Computed values

transition-state theory on rev-vdW-DF2//r2SCAN+rVV10 predicts that the reaction O-H* + Ru(tmm)(CO)3 → O-Ru(CO)3(tmm·H)* (Ru(tmm)(CO)3 = tricarbonyl(trimethylenemethane)ruthenium) at a full inhibitor layer of (dimethylamino)trimethylsilane (bound by SiMe3(NMe2) + H* → SiC3H9* + C2H7N; 2.5 per nm²) on a-HfO2 slab with 6.7 surface OH per nm² (1.19 nm² surface unit cell, gas-phase pressure of 10 Pa) (remark: not checked against measurements; from a constrained structure, not a true saddle; one patch of a glass that a learned potential made; the product can fall back, so it assumes a further step that takes 1 s; with estimated vibrations) has a log10 of the net rate per site in s⁻¹ at 150 °C, ignoring competing reactions of -25.2, a log10 of the net rate per site in s⁻¹ at 250 °C, ignoring competing reactions of -23.2 and a log10 of the net rate per site in s⁻¹ at 350 °C, ignoring competing reactions of -21.8.
transition-state theory on HSE06-D3(BJ)//r2SCAN+rVV10 predicts that the reaction Ru(tmm)(CO)3 → Ru(tmm)(CO)2* + CO (Ru(tmm)(CO)3 = tricarbonyl(trimethylenemethane)ruthenium) on H-passivated Si(100)-2×1 with each dimer atom bonded to one H (1.18 nm² surface unit cell, gas-phase pressure of 10 Pa) (remark: r2SCAN+rVV10 missed its lab check on sticking probabilities; with estimated vibrations) has a log10 of the net rate per site in s⁻¹ at 150 °C, ignoring competing reactions of -14.1, a log10 of the net rate per site in s⁻¹ at 250 °C, ignoring competing reactions of -11.3, a log10 of the net rate per site in s⁻¹ at 350 °C, ignoring competing reactions of -9.3 and a log10 of the net rate per site in s⁻¹ at 450 °C, ignoring competing reactions of -7.9.
transition-state theory on r2SCAN+rVV10 predicts that the reaction [C5H7O2]* + Mo(cht)(CO)3 → [C5H7O2]Mo(cht)(CO)2* + CO (Mo(cht)(CO)3 = tricarbonyl(cycloheptatriene)molybdenum) at a full inhibitor layer of acetylacetone (enol) (bound by Hacac + NH2* → C5H7O2* + NH3; 3.4 per nm²), less one molecule per cell, on amorphous Si3N4 surface with 4.3 NH2 nm⁻² and 4.3 NH nm⁻² (1.16 nm² surface unit cell, gas-phase pressure of 10 Pa) (remark: not checked against measurements; an unconfirmed saddle; its edge-sharing tetrahedra may be unusually reactive; one patch of a glass that a learned potential made; the slab has a lower form; with estimated vibrations) has a log10 of the net rate per site in s⁻¹ at 150 °C, ignoring competing reactions of -10.0, a log10 of the net rate per site in s⁻¹ at 250 °C, ignoring competing reactions of -8.2 and a log10 of the net rate per site in s⁻¹ at 350 °C, ignoring competing reactions of -7.0.
transition-state theory on HSE06-D3(BJ)//r2SCAN+rVV10 gives the reaction [C6H6N]* + Ru(tmm)(CO)3 → [C6H6N]Ru(tmm)(CO)2* + CO (Ru(tmm)(CO)3 = tricarbonyl(trimethylenemethane)ruthenium) at a full inhibitor layer of aniline (bound by aniline + OH* → C6H6N* + H2O; 2.3 per nm²), less one molecule per cell, on hydroxylated monoclinic ZrO2(-111), with 4.5 bridging OH per nm² (1.33 nm² cell, gas at 10 Pa) (remark: not checked against measurements; an unconfirmed saddle; the separated products may be too high; with estimated vibrations) a log10 of the net rate per site in s⁻¹ at 150 °C, ignoring competing reactions of -12.4, a log10 of the net rate per site in s⁻¹ at 250 °C, ignoring competing reactions of -9.8 and a log10 of the net rate per site in s⁻¹ at 350 °C, ignoring competing reactions of -8.2.
transition-state theory on r2SCAN+rVV10 predicts that the reaction [C2H5O]* + Ru(EtCp)2 → EtCp* + [C2H5O]Ru(EtCp) (Ru(EtCp)2 = bis(ethylcyclopentadienyl)ruthenium) at a full inhibitor layer of ethanol (bound by EtOH + OH* → C2H5O* + H2O; 5.4 per nm²), less one molecule per cell, on a-Al2O3 slab with 7.2 surface OH per nm² (1.11 nm² surface unit cell, gas-phase pressure of 10 Pa) (remark: not checked against measurements; a higher saddle may lie on the way; from a constrained structure, not a true saddle; one patch of a glass that a learned potential made; the products lie above the transition state; the slab has a lower form; with estimated vibrations) has a log10 of the net rate per site in s⁻¹ at 150 °C, ignoring competing reactions of -44.1, a log10 of the net rate per site in s⁻¹ at 250 °C, ignoring competing reactions of -36.2 and a log10 of the net rate per site in s⁻¹ at 350 °C, ignoring competing reactions of -30.8.
transition-state theory on rev-vdW-DF2//r2SCAN+rVV10 gives the reaction RuCp2 → C10H9Ru* + H* (by C-H scission; RuCp2 = bis(cyclopentadienyl)ruthenium) at a full inhibitor layer of butanethiol (bound by BuSH → C4H9S* + ½ H2; 5.7 per nm²) on bare (0001) face of ruthenium (1.57 nm² surface unit cell, gas-phase pressure of 10 Pa) (remark: not checked against measurements; from a constrained structure, not a true saddle; the final products' energy is unknown; with estimated vibrations) a log10 of the net rate per site in s⁻¹ at 150 °C, ignoring competing reactions of -69.6, a log10 of the net rate per site in s⁻¹ at 250 °C, ignoring competing reactions of -56.3 and a log10 of the net rate per site in s⁻¹ at 350 °C, ignoring competing reactions of -47.3.
transition-state theory on r2SCAN+rVV10 gives the reaction O-H* + SiH2(NEt2)2 → O-SiH(NEt2)2* + H2 (SiH2(NEt2)2 = bis(diethylamino)silane) on methylated amorphous SiO2 (a model of SiOCH), with 2.8 Si-CH3 and 1.4 OH per nm² (1.45 nm² cell, gas at 10 Pa) (remark: this method missed its lab check on sticking probabilities; one patch of a glass that a learned potential made; the slab may have a lower form; with estimated vibrations) a log10 of the net rate per site in s⁻¹ at 150 °C, ignoring competing reactions of -9.8, a log10 of the net rate per site in s⁻¹ at 250 °C, ignoring competing reactions of -8.6, a log10 of the net rate per site in s⁻¹ at 350 °C, ignoring competing reactions of -7.8 and a log10 of the net rate per site in s⁻¹ at 450 °C, ignoring competing reactions of -7.2.
transition-state theory on r2SCAN+rVV10 gives the reaction [C4H7O]* + Hf(NEtMe)4 → NEtMe* + [C4H7O]Hf(NEtMe)3* (Hf(NEtMe)4 = tetrakis(ethylmethylamido)hafnium) at a full inhibitor layer of butanal (bound by butanal → C4H7O* + ½ H2; 4.0 per nm²), less one molecule per cell, on bare (110) face of tungsten (1.48 nm² surface unit cell, gas-phase pressure of 10 Pa) (remark: not checked against measurements; from a constrained structure, not a true saddle; the product can fall back, so it assumes a further step that takes 1 s; with estimated vibrations) a log10 of the net rate per site in s⁻¹ at 150 °C, ignoring competing reactions of -20.8, a log10 of the net rate per site in s⁻¹ at 250 °C, ignoring competing reactions of -18.2 and a log10 of the net rate per site in s⁻¹ at 350 °C, ignoring competing reactions of -17.5.
transition-state theory on r2SCAN+rVV10 gives the reaction Ru(tmm)(CO)3 → Ru(tmm)(CO)2* + CO* (Ru(tmm)(CO)3 = tricarbonyl(trimethylenemethane)ruthenium) at a full inhibitor layer of 2,2,6,6-tetramethyl-3,5-heptanedione (enol) (bound by Hthd → C11H19O2* + ½ H2; 1.3 per nm²), less one molecule per cell, on bare (111) face of copper (1.48 nm² surface unit cell, gas-phase pressure of 10 Pa) (remark: not checked against measurements; an unconfirmed saddle; the inhibitors move aside, over an unknown barrier; the product can fall back, so it assumes a further step that takes 1 s; with estimated vibrations) a log10 of the net rate per site in s⁻¹ at 150 °C, ignoring competing reactions of 4.2, a log10 of the net rate per site in s⁻¹ at 250 °C, ignoring competing reactions of 3.3 and a log10 of the net rate per site in s⁻¹ at 350 °C, ignoring competing reactions of 0.8.
transition-state theory on optB88-vdW//r2SCAN+rVV10 predicts that the reaction [C5H7O2]* + Ru(tmm)(CO)3 → [C5H7O2]Ru(tmm)(CO)2* + CO (Ru(tmm)(CO)3 = tricarbonyl(trimethylenemethane)ruthenium) at a full inhibitor layer of acetylacetone (enol) (bound by Hacac + OH* → C5H7O2* + H2O; 2.8 per nm²), less one molecule per cell, on Cu native-oxide surrogate, Cu2O(100) with 5.6 bridging OH per square nanometer (1.43 nm² surface unit cell, gas-phase pressure of 10 Pa) (remark: not checked against measurements; an unconfirmed saddle; the separated products may be too high; with estimated vibrations) has a log10 of the net rate per site in s⁻¹ at 150 °C, ignoring competing reactions of -18.7, a log10 of the net rate per site in s⁻¹ at 250 °C, ignoring competing reactions of -15.4 and a log10 of the net rate per site in s⁻¹ at 350 °C, ignoring competing reactions of -13.1.
transition-state theory on rev-vdW-DF2//r2SCAN+rVV10 predicts that the reaction MoCl5 → MoCl4* + Cl* at a full inhibitor layer of trimethoxy(phenyl)silane (bound by SiPh(OMe)3 → SiC8H11O2* + CH3O*; 1.1 per nm²) on bare TiN(100) surface (1.78 nm² surface unit cell, gas-phase pressure of 10 Pa) (remark: not checked against measurements; its electronic state is in doubt; the product can fall back, so it assumes a further step that takes 1 s; with estimated vibrations) has a log10 of the net rate per site in s⁻¹ at 250 °C, ignoring competing reactions of -3.4, a log10 of the net rate per site in s⁻¹ at 400 °C, ignoring competing reactions of -2.5 and a log10 of the net rate per site in s⁻¹ at 550 °C, ignoring competing reactions of -2.0.
transition-state theory on optB88-vdW//r2SCAN+rVV10 predicts that the reaction [C4H12NSi]* + Ru(tmm)(CO)3 → [C4H12NSi]Ru(tmm)(CO)2* + CO (Ru(tmm)(CO)3 = tricarbonyl(trimethylenemethane)ruthenium) at a full inhibitor layer of bis(dimethylamino)dimethylsilane (bound by SiMe2(NMe2)2 + H* → SiC4H12N* + C2H7N; 3.1 per nm²) on amorphous Ta2O5 with 4.7 OH per nm² (1.27 nm² cell, gas at 10 Pa) (remark: not checked against measurements; an unconfirmed saddle; one patch of a glass that a learned potential made; the slab has a lower form; with estimated vibrations) has a log10 of the net rate per site in s⁻¹ at 150 °C, ignoring competing reactions of -14.6, a log10 of the net rate per site in s⁻¹ at 250 °C, ignoring competing reactions of -11.9 and a log10 of the net rate per site in s⁻¹ at 350 °C, ignoring competing reactions of -10.1.